Calculated properties

Ga-P bond-breaking step in wet etching of GaP (modeled by the Ga(OH)2(H2O)-PH2 cluster) by liquid water, hydrolyzed in pure water, 4 more waters included explicitly by ωB97M-V/C-PCM//B3LYP-D4 (remark: this method missed its lab check; the change with temperature is unreliable; the metal has fewer neighbors than in many solids, so may react far more easily than its film; the metal may hold too few waters; ωB97M-V's barriers on metals are below measured ones) -> log10 of the per-bond transition state theory rate in s⁻¹ at 80 °C in pure H2O 1.3, log10 of the per-bond transition state theory rate in s⁻¹ at 160 °C in pure H2O 2.4
oxidative attack of Cl2 on the Si–Si bond of SiH(SiH3)2–SiH3 (a cluster representing silicon) in water, 3 extra explicit waters, c(etchant) = 1 mol/L, oxidation in one step by DLPNO-CCSD(T)/CBS//B3LYP-D4 plus ωB97M-V/SMD solvation (remark: this method missed its lab check; the change with temperature is unreliable) -> decadic logarithm of the Eyring–Polanyi rate per bond in s⁻¹ at 80 °C with etchant at 1 mol dm⁻³ -3.2